formula & theory & shortest interatomic distance to Mo at the top of the lowest hopping barrier [Å] & saddle-point height over the outermost atom of the clean surface, lowest-energy hopping path [Å] & q_Bader(TS), lowest-barrier hop [e] & magnitude of the adatom's Hirshfeld spin moment at the transition state of the lowest-barrier hop [μB] \\
\hline
a single Mn adatom on Mo(110) & r2SCAN+rVV10 & 2.58 & 2.12 & 0.27 & 4.45 \\